Calculated properties

r2SCAN run on monoclinic Ni₈GaGe₂ [C2/m] finished: Ga-site Vzz = -3.53 ×10²¹ V/m², η of the EFG at Ga = 0.03, magnitude of CQ(Ga) = 14.6 MHz, highest pure quadrupole resonance frequency of gallium = 7.29 MHz, Ge-site Vzz = 6.51 ×10²¹ V/m², η of the EFG at Ge = 0.78
r2SCAN+rVV10 run on C11H11Br2N2Sb [P21/m] finished: N-site Vzz = -5.44 ×10²¹ V/m², η of the EFG at N = 0.06, magnitude of CQ(N) = 2.69 MHz, highest pure quadrupole resonance frequency of nitrogen = 2.05 MHz, Sb-site Vzz = -69.1 ×10²¹ V/m², η of the EFG at Sb = 0.03
r2SCAN run on orthorhombic La₅RhSi₂ [Pnma] finished: Rh-site Vzz = 15.2 ×10²¹ V/m², η of the EFG at Rh = 0.52, Si-site Vzz = 1.36 ×10²¹ V/m², η of the EFG at Si = 1
r2SCAN run on CaAg6Al6 [Immm] finished: Ca-site Vzz = 0.33 ×10²¹ V/m², η of the EFG at Ca = 0.97, magnitude of CQ(Ca) = 0.322 MHz, highest pure quadrupole resonance frequency of calcium = 0.062 MHz
r2SCAN run on orthorhombic LaAuGe₂ [Cmcm] finished: La-site Vzz = 2.70 ×10²¹ V/m², η of the EFG at La = 0.29, magnitude of CQ(La) = 13.5 MHz, highest pure quadrupole resonance frequency of lanthanum = 2.86 MHz
r2SCAN run on AcAs2O6Cl [C2/c] finished: Cl-site Vzz = -3.16 ×10²¹ V/m², η of the EFG at Cl = 0.32, magnitude of CQ(Cl) = 6.25 MHz, highest pure quadrupole resonance frequency of chlorine = 3.18 MHz
r2SCAN+rVV10 run on rhombohedral CmH₂Br [R-3m] finished: Br-site Vzz = 2.97 ×10²¹ V/m², η of the EFG at Br = 0.03, magnitude of CQ(Br) = 22.2 MHz, highest pure quadrupole resonance frequency of bromine = 11.1 MHz
r2SCAN run on monoclinic La₂ScCrS₆ [P2₁/c] finished: La-site Vzz = -7.22 ×10²¹ V/m², η of the EFG at La = 0.19, magnitude of CQ(La) = 36.0 MHz, highest pure quadrupole resonance frequency of lanthanum = 7.68 MHz, Sc-site Vzz = 1.39 ×10²¹ V/m², η of the EFG at Sc = 0.58
r2SCAN run on tetragonal HfNbMnFe [P4mm] finished: Hf-site Vzz = -1.88 ×10²¹ V/m², η of the EFG at Hf = 0.00, magnitude of CQ(Hf) = 153 MHz, highest pure quadrupole resonance frequency of hafnium = 32.8 MHz, Nb-site Vzz = 1.30 ×10²¹ V/m², η of the EFG at Nb = 0.00
r2SCAN+rVV10 run on orthorhombic RbLuMnTe₃ [Cmcm] finished: Rb-site Vzz = 0.82 ×10²¹ V/m², η of the EFG at Rb = 0.51, magnitude of CQ(Rb) = 2.64 MHz, highest pure quadrupole resonance frequency of rubidium = 1.37 MHz, Lu-site Vzz = 7.33 ×10²¹ V/m², η of the EFG at Lu = 0.06
r2SCAN run on Nb5GaGe2 [I4/mcm] finished: Ga-site Vzz = 2.09 ×10²¹ V/m², η of the EFG at Ga = 0.00, magnitude of CQ(Ga) = 8.66 MHz, highest pure quadrupole resonance frequency of gallium = 4.33 MHz, Ge-site Vzz = 7.91 ×10²¹ V/m², η of the EFG at Ge = 0.47
r2SCAN run on tetragonal V₂MoFe [P4/mmm] finished: V-site Vzz = 0.79 ×10²¹ V/m², η of the EFG at V = 0.00, magnitude of CQ(V) = 0.989 MHz, highest pure quadrupole resonance frequency of vanadium = 0.212 MHz, Mo-site Vzz = 4.53 ×10²¹ V/m², η of the EFG at Mo = 0.00
r2SCAN run on VRh4CuGa2 [P4/mmm] finished: V-site Vzz = -6.75 ×10²¹ V/m², η of the EFG at V = 0.00, magnitude of CQ(V) = 8.49 MHz, highest pure quadrupole resonance frequency of vanadium = 1.82 MHz, Rh-site Vzz = 4.72 ×10²¹ V/m², η of the EFG at Rh = 0.73
r2SCAN run on SrAu9Sn2 [R-3m] finished: Sr-site Vzz = 5.83 ×10²¹ V/m², η of the EFG at Sr = 0.00, magnitude of CQ(Sr) = 43.0 MHz, highest pure quadrupole resonance frequency of strontium = 7.16 MHz, Sn-site Vzz = -1.32 ×10²¹ V/m², η of the EFG at Sn = 0.27
r2SCAN run on monoclinic Ca₂ZrRuO₆ [P2₁/c] finished: Ca-site Vzz = -2.13 ×10²¹ V/m², η of the EFG at Ca = 0.11, magnitude of CQ(Ca) = 2.10 MHz, highest pure quadrupole resonance frequency of calcium = 0.449 MHz, Zr-site Vzz = -1.96 ×10²¹ V/m², η of the EFG at Zr = 0.88
r2SCAN run on Sr2Ag3Al4Si [P-4m2] finished: Sr-site Vzz = 2.93 ×10²¹ V/m², η of the EFG at Sr = 0.83, magnitude of CQ(Sr) = 21.6 MHz, highest pure quadrupole resonance frequency of strontium = 3.39 MHz, Si-site Vzz = -3.15 ×10²¹ V/m², η of the EFG at Si = 0.00
r2SCAN run on rhombohedral Sc₂CSe [R-3m] finished: Sc-site Vzz = 0.65 ×10²¹ V/m², η of the EFG at Sc = 0.00, magnitude of CQ(Sc) = 3.45 MHz, highest pure quadrupole resonance frequency of scandium = 0.739 MHz, C-site Vzz = 0.14 ×10²¹ V/m², η of the EFG at C = 0.00
r2SCAN run on tetragonal TiRhPtSn [I-4m2] finished: Ti-site Vzz = 1.81 ×10²¹ V/m², η of the EFG at Ti = 0.00, magnitude of CQ(Ti) = 10.8 MHz, highest pure quadrupole resonance frequency of titanium = 2.32 MHz, Rh-site Vzz = -1.20 ×10²¹ V/m², η of the EFG at Rh = 0.00
r2SCAN+U run on trigonal TlNiAlF₆ [P312] finished: Al-site Vzz = 0.20 ×10²¹ V/m², η of the EFG at Al = 0.00, magnitude of CQ(Al) = 0.726 MHz, highest pure quadrupole resonance frequency of aluminum = 0.218 MHz, F-site Vzz = -6.47 ×10²¹ V/m², η of the EFG at F = 0.75
r2SCAN+U+rVV10 run on monoclinic MnGeI₄ [C2/m] finished: Mn-site Vzz = 0.115 ×10²¹ V/m², η of the EFG at Mn = 0.87, magnitude of CQ(Mn) = 0.921 MHz, highest pure quadrupole resonance frequency of manganese = 0.249 MHz, Ge-site Vzz = 0.33 ×10²¹ V/m², η of the EFG at Ge = 0.33
r2SCAN run on tetragonal Ca₃HfPd₄ [P4/mmm] finished: Hf-site Vzz = 13.3 ×10²¹ V/m², η of the EFG at Hf = 0.00, magnitude of CQ(Hf) = 1084 MHz, highest pure quadrupole resonance frequency of hafnium = 232 MHz
r2SCAN run on tetragonal Ca₂InSn [P4/mmm] finished: Ca-site Vzz = 0.00 ×10²¹ V/m², In-site Vzz = 5.46 ×10²¹ V/m², η of the EFG at In = 0.00, magnitude of CQ(In) = 102 MHz, highest pure quadrupole resonance frequency of indium = 17.0 MHz, Sn-site Vzz = -1.39 ×10²¹ V/m²
r2SCAN run on tetragonal BaCu₄As₃ [P4/mmm] finished: Ba-site Vzz = -1.76 ×10²¹ V/m², η of the EFG at Ba = 0.00, magnitude of CQ(Ba) = 10.0 MHz, highest pure quadrupole resonance frequency of barium = 5.01 MHz, Cu-site Vzz = -2.87 ×10²¹ V/m², η of the EFG at Cu = 0.56
r2SCAN run on SrLa8Ir4 [C2/m] finished: Sr-site Vzz = -2.11 ×10²¹ V/m², η of the EFG at Sr = 0.74, magnitude of CQ(Sr) = 15.6 MHz, highest pure quadrupole resonance frequency of strontium = 2.48 MHz